Calculated properties

Pb2S3 in R-3m (at the lattice parameters of Sn2S3) was studied in LDA, where its lowest optical phonon frequency at Γ (imaginary shown as negative) equals 49.39 cm⁻¹. MgWSe4 in C2/c was studied in r2SCAN+rVV10, where its average volume per atom equals 25 Å³ per atom. Within r2SCAN, Ca3SeC3 in Cmmm (+1.5% strain applied along the [010] axis) is found to have an elastic strain energy of 2.351 meV per atom and a uniaxial normal stress (compression negative) of 2.364 GPa. Within LDA, CaPdBi in F-43m (remark: without LO-TO splitting) is found to have a highest Γ-point phonon frequency of 195 cm⁻¹. BiGaO3 in Cm was studied in MS2, where its calculated Eg equals 2.4 eV. In3Ga2N4As in R3m (+2.25% uniaxial strain along [0001], other dimensions held) was studied in PBEsol (remark: without LO-TO splitting), where its highest Γ-point phonon frequency equals 616 cm⁻¹. Sc2In2YN5 in R3m was studied in mBJ, where its hole eff. mass (directional harmonic avg.) equals 0.490 m0. Within r2SCAN, Ga4Al3PAs6 in R3m (at the lattice parameters of In4Al3PAs6) is found to have a mean nearest-neighbor separation of 2.540 angstrom and an average nearest-neighbor distance at the 4-coordinate Ga site of 2.555 angstrom.